Calculated properties

Task: estimate the DFT (r2SCAN) result for a Zn atom (bonded to 5 O; to 4 O without the defect; 3.68 Å from the defect) at an O vacancy (charge +2; the missing O was bonded to 1 In and 3 Zn; nearest metals Zn at 2.4 Å, Zn at 2.5 Å, Zn at 2.7 Å, Zn at 3.1 Å and In at 3.1 Å) in amorphous indium-zinc oxide (1:5 In:Zn) (remark: not checked against measurements; a learned potential made the glass; includes a lasting rearrangement of the glass; without the cell's charged background, about 0.2 eV higher per unit of positive charge; with the core hole its sign may differ).
Answer: initial-state Zn 1s binding energy relative to the average for zinc in the defect-free film -0.12 eV and ΔE_B(Zn 1s, initial state) with respect to the same site in the defect-free cell 0.00 eV

Q: What does HSE06 ΔSCF on r2SCAN+rVV10 geometries give for an O atom (bonded to H and C, and to Hf of the surface; donating an H bond to O) of intact adsorbed MeOH on clean surface of HfO₂ in the amorphous phase (coverage = 0.84/nm2) (remark: not checked against measurements; one small patch, and a learned potential made the glass; at best metastable, as a reacted form is lower)?
A: The O 1s core-level shift relative to O bonded to H and C in gas-phase methanol is -0.20 eV.

Q: What does hybrid DFT (HSE06) give for P at the O position (P_O) in beta-Ga₂O₃ (4i site, CN = 3 (Ga), d_avg = 1.87 Å, each μ equal to that of the pure element) (remark: an unsure finite-size correction; not checked against measurements)?
A: The E_f(q = +7, E_F = E_VBM) is -8.42 eV.

Q: What does RPBE ΔSCF on r2SCAN+rVV10 geometries give for a surface Pt atom (bonded to H and 9 Pt, and to Si of the adsorbate; 0.2 Å above the adsorbate-free surface's top heavy atom) beside reacted SiH2I2 (split into SiH (on Pt), H (on Pt) and 2 × I (on Pt)) on bare Pt(111) (coverage 0.94 per nm²) (remark: its lab check passed, but had no case like this; other products may be lower)?
A: The Pt 4f7/2 binding energy (referenced to the Fermi level, calibrated to one measured line) is 71.64 eV and the E_B(Pt 4f7/2) − E_B(substrate Pt 4f7/2) is 0.58 eV.

Task: estimate the result of a collision-limit estimate on ωB97M(2)//PBE0-D3(BJ) with Lindemann falloff for the gas-phase reaction WH2Cp2 → WH2Cp + Cp (remark: not checked against measurements; far from the other functionals; a ground state's spin is unsure; the products need a change of spin).
Answer: decadic logarithm of the maximum rate coefficient in s⁻¹ at 300 °C in 100 Pa of N₂ -29.5

Task: estimate the RPBE at r2SCAN's lattice result for a defect pair of a Ga-on-As antisite and N at the As position (Ga_As–N_As) in gallium arsenide GaAs (charge -2, Cs symmetry, local vibrational mode: the 2nd highest of 3).
Answer: harmonic mode frequency ω (64-site supercell, Brillouin zone sampled at one point) 438 1/cm

Task: estimate the LAK on r2SCAN geometries result for GaAlAs2 (P-4m2) with Zn on 12.5% of the Al sites (1.4×10²¹ cm⁻³) (ordered alloy, periodic array of neutral dopants, at the undoped r2SCAN lattice, no spin-orbit coupling) (remark: not checked against measurements).
Answer: ΔE_V on doping (host-core aligned) 0.177 eV, fraction of spectral weight preserved at the valence band edge 93 %, zinc character of the valence band edge 4.1 %, E_C(doped) − E_C(undoped) with the host cores aligned 0.077 eV, fraction of spectral weight preserved at the conduction band edge 99 % and Zn contribution to the conduction band minimum 0.6 %

Q: What does DFT (r2SCAN) give for a Zn atom (bonded to 4 O; 4.00 Å from the defect) at interstitial H (charge -1; as H on metal; nearest metals Zn at 1.6 Å, Zn at 1.7 Å, Zn at 2.7 Å, Zn at 2.9 Å and Zn at 3.0 Å) in amorphous gallium-zinc oxide (1:5 Ga:Zn) (remark: such values missed their lab check; a learned potential made the glass; usually not the lowest form at this charge; includes a lasting rearrangement of the glass)?
A: The zinc-67 quadrupolar coupling C_Q is -24.7 MHz and the EFG asymmetry parameter η is 0.81.

Q: What does RPBE//rev-vdW-DF2 give for Ni(iPr-amd)2 adsorbed on Ni/Si-terminated NiSi(010) (axes b < a < c) (iPr-amd: N,N'-diisopropylacetamidinate) (remark: the same calculation in rev-vdW-DF2 missed its lab check; the surface itself rearranges; may include a sideways shift of the top layer, which this method favours)?
A: The formation energy ΔE_f with respect to solid nickel and gaseous CH₄, NH₃ and H₂ is 17.76 eV.

Task: estimate the DFT (r2SCAN) result for Zr at the Ru(0001)/β-Si₃N₄(0001) coincidence interface (one impurity atom per 1.58 nm², near-coincidence match of 25:3 surface cells, in-plane rotation 30°, misfit accommodated by straining Si₃N₄ 2.6% and 2.6%) (remark: not checked against measurements; an idealized interface, with no sites tried inside the Si3N4; the fracture surfaces are metastable; includes a transfer of charge that parted faces wouldn't have).
Answer: free-surface segregation energy, solute on the Si₃N₄ fracture surface, referenced to a substitutional site in bulk ruthenium (negative if bound) -2.08 eV

Q: What does PBEsol ΔSCF on r2SCAN+rVV10 geometries give for a Cl atom (in Cl3Si; bonded to Si; one of 2 alike) of the adsorbed product of the step Si2Cl6 → SiCl3* + SiCl3* (SiCl3 = trichlorosilyl) on bare, unpassivated (100) TiN (coverage = 0.86/nm2) (remark: not checked against measurements; the product may have lower forms; a charge-transfer final state, so the main line may lie higher)?
A: The Cl 2p3/2 BE shift (after adding the work function of the surface without adsorbates, reference: Cl attached to Si in Si₂Cl₆ vapor) is -3.75 eV.

Task: estimate the r2SCAN+rVV10//rev-vdW-DF2 result for HCHO(a) → CH₂(a) + O(a) on the Rh(111) surface with a preadsorbed chlorine density of 6.0 atoms/nm² (1.01 nm² surface supercell) (remark: the same calculation in rev-vdW-DF2 missed its lab check on clean surfaces' barriers; the slab's lower magnetic state isn't used).
Answer: forward barrier E_a,fwd, referenced to the adsorbed reactant 1.38 eV, reverse E_a relative to isolated adsorbed products 1.27 eV, transition-state level on the energy profile, with the gas-phase reactant as zero 0.55 eV and change in transition-state energy from the clean surface, with both energies relative to the gas 0.80 eV

Task: estimate the r2SCAN on r2SCAN+rVV10 geometries result for reacted ZnEt2 (split into C2H5Zn (on Ta) and C2H5 (on Ta)) on bare Ta(110) surface (coverage = 0.81/nm2) (remark: other products may be lower).
Answer: Φ_(surface+adsorbate) 4.43 eV

Task: estimate the DFT-PBEsol result for the band of the symmetric S-H stretch of hydrogen-bonded SH2 bonded to Zn (one mode per cell) at the reacting site after the step S-H* + MoO2Cl2 → S-MoO2Cl* + HCl on zinc-blende ZnS(110) slab bearing two intact H₂S, one SH and one H for every three surface Zn atoms (1.2 nm² supercell) (remark: not checked against measurements; the product may have lower forms; rough, from few k-points).
Answer: integrated IR absorption intensity per cell, summed over both in-plane polarisations 2800 km/mol

Task: estimate the r2SCAN+rVV10 result for the ligand transfer F* + Hacac → acac* + HF, which hands acac to a top Hf atom (originally bonded to 6 F) on HfF₄(1̄11) surface (surface unit cell of 1.78 nm²).
Answer: zero-point vibrational energy correction to the barrier from the adsorbed state -0.10 eV, zero-point correction to the apparent activation barrier, measured from the separated reactants -0.06 eV, ZPE correction to E_ads before reaction 0.05 eV and zero-point vibrational energy correction to the overall reaction energy, separated reactants to separated products -0.09 eV

Q: What does HSE06 on r2SCAN geometries give for a Ga atom (bonded to 4 O at 1.80 to 1.90 Å) in amorphous mixed oxide of indium, gallium and zinc in the atomic proportions 10:1:1 (pristine structure from quench run 6) (remark: such values missed their lab check; a learned potential made the glass; the sign means little, as η is near 1)?
A: The ⁷¹Ga C_Q is 12.4 MHz.

Task: estimate the DFT (r2SCAN) result for interstitial C near the interface of nitrided SiO2 on the polar faces of 4H-SiC (0.6 Å into the amorphous SiO2 from interface 2, the C face, (000-1), of 4H-SiC against nitrided SiO2, bonded to 1 N + 1 O + 1 Si at charge +2, bonded to 1 N + 1 O + 2 Si at charge -2) (remark: one site in one model; includes a wider rearrangement of the stack; the same calculation in HSE06 missed its lab check).
Answer: effective U for charge state -1 0.63 eV

Task: estimate the DFT (r2SCAN) result for an In atom (bonded to 6 O at 2.13 to 2.42 Å) in amorphous In-Ga-Zn oxide (In:Ga:Zn = 3:2:1) (defect-free, quenched sample 6) (remark: such values missed their lab check, which had only other elements; a learned potential made the glass).
Answer: indium-115 quadrupolar coupling C_Q -107 MHz and EFG asymmetry parameter η 0.71

Task: estimate the r2SCAN with half a core hole result for an O atom (of a hydroxyl; neighbours Ga at 2.07 Å (which has 5 O), In at 2.12 Å (4 O); H at 0.979 Å; 0.98 Å from the defect) at interstitial H (charge +1; as a hydroxyl; nearest metals Ga at 2.5 Å, In at 2.6 Å, In at 2.7 Å, Ga at 2.9 Å and Zn at 3.0 Å) in amorphous mixed oxide of indium, gallium and zinc in the atomic proportions 1:1:2 (remark: such values missed their lab check; a learned potential made the glass).
Answer: O K-edge XAS onset shift vs. the same atom in the defect-free structure 1.86 eV and centre-of-gravity shift of the O K-edge absorption spectrum with respect to the same atom in the defect-free cell 1.03 eV

Task: estimate the DFT (r2SCAN) result for Mg on Zr's site next to N on O's site in monoclinic ZrO2 (space group P21/c) (in its lowest form at each charge) (remark: the supercell may bias an open shell's anisotropy; not checked against measurements).
Answer: rate of change of formation energy with (001) in-plane biaxial tensile strain at charge 0 10 meV/% and slope of defect formation energy vs. axial tensile strain, uniaxial stress in the [100] direction, q = 0 -47 meV/%

Q: What does HSE06 ΔSCF give for an Al atom (bonded to 4 N at 1.84 to 2.21 Å; 2.7 Å from the defect's centre; 0.8 Å into the Al0.25Ga0.75N from the interface at the Ga face (0001) of GaN) at an N vacancy (charge +3; 3.5 Å into the Al0.25Ga0.75N from the interface at the Ga face (0001) of GaN) in a stack of fully strained Al₀.₂₅Ga₀.₇₅N epilayer on GaN(0001) (remark: atoms' shifts narrowly missed their lab check; one small model of the interface; the alloy is an ordered stand-in; the frozen core made Al's shifts 12% off in test molecules)?
A: The ΔE_B(Al 2p) with respect to the mean E_B inside the Al₀.₂₅Ga₀.₇₅N without the defect is 1.62 eV.

Q: What does DD-PBE0 on HSE06 geometries give for B on C's site next to a vacancy of C in 3C-SiC (space group F-43m) (3C polytype, charge 0, spin 1/2, about Cs symmetry)?
A: The combined contribution of all boron atoms to the net spin magnetisation is 0.00 electrons, the combined contribution of all carbon atoms to the net spin magnetisation is 0.31 electrons and the combined contribution of all silicon atoms to the net spin magnetisation is 0.69 electrons.

Q: What does r2SCAN molecular dynamics give for a knocked-on sulfur atom in tungsten sulfide WS₂ (2H polytype, coordination 3 to W, 150-atom box at 0 K, r2SCAN+rVV10-relaxed lattice, recoil direction about 3° from [0001], 47° away from a neighbour bond, impact parameter 0.2 Å relative to the S atom 3.1 Å ahead) (remark: may be off, as a trajectory didn't conserve energy well)?
A: The peak displacement of the struck atom (35.7 eV recoil) is 4.73 Å.

Task: estimate the transition-state theory on HSE06-D3(BJ)//r2SCAN+rVV10 with a ωB97M-V cluster correction result for the etch step (*O)2SiF2 + Cl2(g) → (*O)SiClF2 + *OCl (Cl2 breaking the Si-O back bond; once the site has reacted with 1 HF) on amorphous SiO₂ with a surface concentration of 1.4 free –OH sites/nm² (reacting Si: initial d(Si-F) = 1.58, 1.58 Å, d(Si-O) = 1.59, 1.61 Å, 1.61 Å bond broken, 1.45 nm² supercell) (remark: r2SCAN+rVV10 missed its lab check on barriers; a lower path may exist; one patch of a glass that a learned potential made; one site of one small amorphous model; other bonds change too; the surface is metastable, as it has a lower form).
Answer: log₁₀[r(1 Torr, 25 °C)/s⁻¹] for reaction from the gas phase (r per free site) -49.4, log₁₀[r(1 Torr, 250 °C)/s⁻¹] for reaction from the gas phase (r per free site) -27.3, log₁₀[r(1 Torr, 600 °C)/s⁻¹] for reaction from the gas phase (r per free site) -15.4, base-10 logarithm of the first-order rate constant in s⁻¹ for reaction of the adsorbed reactant at 25 °C -45.0, base-10 logarithm of the first-order rate constant in s⁻¹ for reaction of the adsorbed reactant at 250 °C -20.7 and base-10 logarithm of the first-order rate constant in s⁻¹ for reaction of the adsorbed reactant at 600 °C -7.7

Task: estimate the DFT-PBEsol result for Ca/Ti co-substituted wurtzite AlN with cation-site fractions of 8.33% Ca and 8.33% Ti ((0001) film under +1% biaxial strain, one quasirandom Al₄₀Ca₄Ti₄N₄₈ supercell, lowest of the unconstrained polarization-reversal paths found, 48 f.u. reversed) (remark: not checked against measurements).
Answer: barrier height for polarization switching 66.8 meV per formula unit

Q: What does HSE06 ΔSCF on r2SCAN+rVV10 geometries give for a C atom (bonded to 3 H and Si; C-Si 1.85 Å) of intact adsorbed SiMe2(NMe2)2 on bare (111) slab of bixbyite-phase In₂O₃ (coverage = 0.56/nm2) (remark: its lab check passed, but had no case like this)?
A: The C 1s core ionization energy (relative to the vacuum level of the surface with no adsorbate, calibrated using one experimental peak) is 289.65 eV.

Task: estimate the DFT (r2SCAN) result for NbN (space group Fm-3m) (under a constant hydrostatic pressure of 8 GPa, in tension along [111], other stresses relaxed, stress and strain counted from the hydrostatic state) (remark: in r2SCAN the structure is unstable, or nearly so, even before it's strained).
Answer: H(ε = 1%) − H(ε = 0) in tension 0.6 meV per atom, H(ε = 2.5%) − H(ε = 0) in tension 3.8 meV per atom, H(ε = 5%) − H(ε = 0) in tension 16.0 meV per atom, H(ε = 7.5%) − H(ε = 0) in tension 36.1 meV per atom, H(ε = 10%) − H(ε = 0) in tension 62.3 meV per atom and H(ε = 10.6%) − H(ε = 0) in tension 69.6 meV per atom

Q: What does r2SCAN-D4/SMD//B3LYP-D4 give for the aqueous oxidation of the Si-Si bond of SiH3-SiH3 (a cluster model of silicon) by Br2 (3 further explicit waters, etchant at 1 mol/L, one-step oxidation) (remark: this method missed its lab check)?
A: The G_rel of the reactant complex (RC) at 25 °C, with the infinitely separated reactants set to zero is 35.2 kJ/mol, the Gibbs energy of the transition state relative to the separated reactants (Si-O forms, Si-Br forms, Si-Si breaks and Br-Br breaks, 25 °C) is 52.4 kJ/mol and the Gibbs free energy change from the separated reactants to the product complex at 25 °C is -277.3 kJ/mol.

Task: estimate the LC-ωPBE-D3(BJ)/SMD//B3LYP-D4 result for the aqueous cleavage of the Si-N bond of Si(OSi(OH)3)(OH)2-NHSiH3 (a cluster model of nitride with silica on it) by water (helped by NH3) (microsolvated by 3 extra waters, 1 mol/L etchant, associative route) (remark: this method missed its lab check; in ωB97M-V/SMD it lies below a neighboring minimum, so is no barrier from that side).
Answer: G(TS3, Si-N breaking) − ΣG(isolated reactants) at 25 °C 22.8 kJ/mol

Task: estimate the RPBE//rev-vdW-DF2 result for the reaction CH3CH2OH* → CH2CH2OH* + H* on Ru(0001) precovered with 9.8 CO per nm² (1.02 nm² cell) (remark: the reactant is unbound in this method, so this means little).
Answer: forward barrier E_a,fwd, referenced to the adsorbed reactant 1.69 eV

Task: estimate the binary-encounter-Bethe (BEB) theory on G0W0 levels//ωB97X-D3(BJ) result for gaseous SbHCl2 (name: dichlorohydridoantimony) (remark: not checked against measurements).
Answer: E(σ_max) for electron-impact ionization 62 eV

Q: What does DFT (r2SCAN) give for migration of the Sb interstitial in tetragonal GeO₂ (path: the lowest for long-range travel, charge +3) (remark: a rival form or path lies close; not checked against measurements)?
A: The migration barrier at a hydrostatic volumetric strain of -1.5% is 2.822 eV, the migration barrier at a hydrostatic volumetric strain of +1.5% is 2.770 eV, the migration energy at -2% biaxial strain in the (001) plane is 3.024 eV, the activation energy for migration in the most favorable orientation, uniaxially stressed along [100] to -1% strain is 2.770 eV and the activation energy for migration in the most favorable orientation, uniaxially stressed along [100] to +1% strain is 2.681 eV.